First-principles data

Task: estimate the TASK result for Sr$_2$SnO$_2$S$_2$ [C2/m].
Answer: computed widest band gap in the vicinity of the Fermi level 3.619 eV and computed energy gap between occupied and unoccupied states 3.619 eV